First-principles data

| Formula | Symmetry | Functional | Incompressibility [GPa] |
|---|---|---|---|
| PrMn2O5 | Pbam | r²SCAN+U | 167 |